Calculated properties

a-Si₃N₄ surface bearing 4.3 NH₂ groups and 4.3 NH groups per nm², reaction N-H* + Zr(NMe2)4 → N-Zr(NMe2)3* + HNMe2 (Zr(NMe2)4 = tetrakis(dimethylamido)zirconium), 1.16 nm² cell by r2SCAN+rVV10 (remark: includes a surface proton's move; its edge-sharing tetrahedra may be unusually reactive; one patch of a glass that a learned potential made; the slab has a lower form) -> length of the new Zr-N bond in the product 2.34 Å
amorphous MoO₃ surface bearing 4.1 OH groups per square nanometer, a model of the native oxide on Mo metal, reaction [C4H9O3P]H* + HfCl4 → [C4H9O3P]HfCl3* + HCl at a full inhibitor layer of butylphosphonic acid (bound by BuPO3H2 + OH* → PC4H10O3* + H2O; 3.4 per nm²), less one molecule per cell,, 1.46 nm² cell by r2SCAN+rVV10 (remark: not checked against measurements; a structure isn't fully relaxed; one patch of a glass that a learned potential made; the reference layer relaxed to a lower form) -> reaction energy (from the separated reactants to the separated products) -1.14 eV
SiH₂CH₃ on the Si-terminated PtSi(011) surface (axes b < a < c) by rev-vdW-DF2 -> net Bader charge on the adsorbate 0.23 e, work function change on adsorption (one adsorbate per 1.58 nm²) -0.18 eV, highest harmonic wavenumber of the adsorbate 3022 cm-1
Ta_3/graphene, lowest heaped or upright form by r2SCAN+rVV10 -> shortest Ta-Ta distance within the cluster 2.38 Å, shortest distance to a surface C atom 2.42 Å, net Bader charge on the cluster 1.27 e, net Hirshfeld spin moment on the cluster 1.2 μB, adhesion energy against the free cluster frozen in this shape (positive if bound) 2.36 eV
aqueous ionization of [Ce(C₃H₂O₄)(H₂O)₈]⁺ to [Ce(C₃H₂O₄)(OH)(H₂O)₆] and H⁺ accompanied by H₂O loss, ligand, in any protonation state: malonate by r2SCAN-D4/SMD//B3LYP-D4 with no outer waters and a literature proton hydration energy (remark: the same calculation in ωB97M-V/SMD missed its lab check; the method's mean absolute error on like measurements is 4.0 log units; Ce's f orbital was held fixed, which can move it by several kJ/mol) -> pKa at 25 °C 10.5
F_O defect in a-In-Ga-Zn-O with a cation ratio of In:Ga:Zn = 3:2:1, at an O site originally bonded to Ga at 1.87 Å, Zn at 2.04 Å, Zn at 2.09 Å, In at 2.10 Å by hybrid DFT (HSE06) (remark: a learned potential made the glass; not checked against measurements; one site in one model) -> reaction energy of filling the O vacancy (negative if favourable) (from ½F2, charge 0 when empty and +1 when filled, Fermi level at the conduction band minimum) -4.43 eV, reaction energy of filling the O vacancy (negative if favourable) (from ½F2, charge +2 when empty and +1 when filled, Fermi level at the conduction band minimum) -4.38 eV
amorphous indium gallium zinc oxide with an atomic ratio of In:Ga:Zn = 2:1:1, metal with a share of the trapped electrons at an O vacancy holding one H (charge -1; with two electrons trapped on metals) by r2SCAN ΔSCF (remark: not checked against measurements; a learned potential made the glass; most sites may ionize in a larger cell; some sites aren't minima in HSE06; some sites include a lasting rearrangement of the glass; most sites are probably less stable than at charge +1) -> scatter (1σ) of the core-level In 3d binding-energy shift (over 17 sites where that is In) 0.20 eV
the reaction Al(CH3CH(CH2)CH3)2* → Al(CH3CH(CH2)CH3)* + CH3CH(CH2)CH3* on Al/Co-terminated CoAl(110) by RPBE//rev-vdW-DF2 -> activation barrier from the adsorbed reactant 0.02 eV
gas-phase reaction cyclo[CH(SiI3)CHCHCHCH] → Cp + SiI3 by r2SCAN+rVV10//PBE0-D3(BJ) (remark: not checked against measurements) -> reaction enthalpy at 298 K 251.2 kJ/mol
BuSH adsorbed on bare θ-TaN(0001), ending in Ta, coverage 1.12 per nm², intact by r2SCAN+rVV10 (remark: the surface is metastable, as it has a lower form; at best metastable, as a reacted form is lower in r2SCAN+rVV10) -> shortest bond from adsorbate S to surface Ta 2.45 Å, largest change in S-C bond length on adsorption 0.045 Å, largest change in S-H bond length on adsorption 0.037 Å, largest change in C-H bond length on adsorption 0.028 Å
the aqueous conversion of [Fe(CN)3(H2O)3]⁻ (octahedral, quintet, ligand bound by 3 C) to [Fe(CN)3(H2O)2]⁻ (trigonal bipyramidal, quintet, ligand bound by 3 C), balanced by liquid water; ligand, in any protonation state: cyanide by r2SCAN-D4/SMD//B3LYP-D4 with no outer waters (remark: not checked against measurements; a species may have a lower form) -> standard Gibbs energy change at 25 °C -14.4 kJ/mol
boron nitride (BN) in P6₃mc, (0001) lamella of four cubic-stacked layers, both faces together by DFT (r2SCAN) (remark: not checked against measurements) -> fault energy -453 mJ/m², fault energy before relaxation -420 mJ/m²
isolated slab with 6 metal-atom layers built from bulk P21/c Hf₀.₅Zr₀.₅O₂ in the (100) orientation, Hf and Zr in alternate planes, with 1 × (3 O replaced by 2 N) on each face per 27 Å² cell by r2SCAN+rVV10 (remark: not checked against measurements) -> polar displacement of the cations relative to the anions in the film's middle (in-plane magnitude) 0.020 Å, polar displacement of the cations relative to the anions in the film's middle (out-of-plane magnitude) 0.000 Å
surface reaction CH₃NHCH_ads → CH₃NHC_ads + H_ads on single-crystal Cu(111) by r2SCAN+rVV10//rev-vdW-DF2 (remark: the same calculation in rev-vdW-DF2 missed its lab check) -> activation barrier from the adsorbed reactant 0.65 eV
gaseous BCl2(OMe), name: dichloro(methoxy)borane by binary-encounter-Bethe (BEB) theory on Hartree-Fock orbitals with an ωB97M-V threshold (remark: not checked against measurements) -> total electron-impact ionization cross section at 12 eV 0.0560 Å², total electron-impact ionization cross section at 15 eV 0.910 Å², total electron-impact ionization cross section at 20 eV 3.31 Å², total electron-impact ionization cross section at 30 eV 7.11 Å², total electron-impact ionization cross section at 50 eV 10.5 Å², total electron-impact ionization cross section at 70 eV 11.3 Å²
adsorbate-free Ru(0001), C atom (bonded to 3 H and Al, and to Ru of the surface; one of 2 alike) of intact adsorbed AlMe2Cl, coverage 0.99 per nm² by PBEsol ΔSCF on r2SCAN+rVV10 geometries (remark: not checked against measurements; at best metastable, as a reacted form is lower) -> core-level C 1s binding-energy shift (relative to C bonded to 3 H and Al in gaseous AlMe2Cl, after adding the adsorbate-free surface's work function) -1.36 eV
V_O–H complex with a single H in low-density a-InGaZnO₄ (density 4.75 g/cm³), mean over sites by HSE06 + transition-state theory with r2SCAN prefactors (remark: a learned potential made the glass; not checked against measurements) -> log10 of the lowest-barrier hop's rate per second (charge +1, from H on metal to a hydroxyl, at 100 °C) -1.9, log10 of the lowest-barrier hop's rate per second (charge +1, from H on metal to a hydroxyl, at 250 °C) 2.4, log10 of the lowest-barrier hop's rate per second (charge +1, from H on metal to a hydroxyl, at 400 °C) 4.9
formation of TaI₄ and SiH₃I from TaI₅ and SiH₃ via gas-phase abstraction by PBE0-D3(BJ)//ωB97X-D3(BJ) (remark: the same calculation in ωB97M-V missed its lab check on transition metals' reaction enthalpies; strong spin-orbit coupling is left out) -> reaction enthalpy at 298 K -125.0 kJ/mol
titanium (Ti) in P6₃/mmc, brittle cleavage parallel to the (0001) crystallographic plane, cut between atomic planes 2.32 Å apart by r2SCAN+rVV10 on r2SCAN geometries (remark: not checked against measurements; in r2SCAN the structure is unstable, or nearly so, even before it's strained; r2SCAN probably overstates the clean faces' magnetism) -> relaxed work of separation (both faces together, in the 1×1 cell) 4.35 J/m², rigid work of separation (both faces together, unrelaxed) 4.50 J/m², peak traction (in rigid separation, estimated at r2SCAN's peak opening) 24.5 GPa
surface reaction SiH₄_ads → SiH₃_ads + H_ads on single-crystal Mo(110) by harmonic transition-state theory on optB88-vdW//rev-vdW-DF2 (remark: the same calculation in rev-vdW-DF2 missed its lab check on barriers; it probably has a faster way to split; no saddle was found on the path) -> log10 of the forward rate constant in s⁻¹ (200 °C) 13.0, log10 of the forward rate constant in s⁻¹ (300 °C) 13.1, log10 of the forward rate constant in s⁻¹ (400 °C) 13.1, log10 of the backward rate constant in s⁻¹ (300 °C, per site at unit coverages) 9.5, log10 of the reaction probability per collision from the gas (300 °C) 0.0
gas-phase dissociative ionization e⁻ + GeCl2(OtBu) → GeCl(OtBu)⁺ + Cl + 2 e⁻ by r2SCAN-D4//ωB97X-D3(BJ) (remark: not checked against measurements) -> thermochemical threshold energy at 0 K 11.07 eV
adsorbate-free Rh(111), C atom (bonded to 3 H and N; one of 6 alike) of intact adsorbed ZrCp(NMe2)3, coverage 1.01 per nm² by r2SCAN ΔSCF on r2SCAN+rVV10 geometries (remark: not checked against measurements) -> core-level C 1s binding-energy shift (relative to C bonded to 3 H and N in gaseous ZrCp(NMe2)3, after adding the adsorbate-free surface's work function) -0.29 eV, initial-state part of the C 1s shift (relative to C bonded to 3 H and N in gaseous ZrCp(NMe2)3, after adding the adsorbate-free surface's work function) 2.16 eV, final-state (screening) part of the C 1s shift (relative to C bonded to 3 H and N in gaseous ZrCp(NMe2)3, after adding the adsorbate-free surface's work function) -2.45 eV
neutral aqueous hydrolysis of Ge(OH)₃-F at the Ge–F bond, 3 further explicit waters, in pure water, associative path by r2SCAN-D4/SMD//B3LYP-D4 (remark: this method missed its lab check) -> Gibbs energy barrier at 25 °C (largest rise from the reactants or any minimum reached first) 35.0 kJ/mol, log10 of the Eyring rate per bond in s⁻¹ (25 °C, in pure water) 6.7
reaction SiH3* → SiH2* + H* on Si-terminated ZrSi2(021) (axes c < a < b) by rev-vdW-DF2 -> Si-H distance in the transition state (breaking bond) 2.18 Å, magnitude of the transition state's imaginary frequency (rigid slab) 648 cm-1, net Bader charge on the adsorbate in the transition state -0.53 e, zero-point correction to the forward barrier -0.10 eV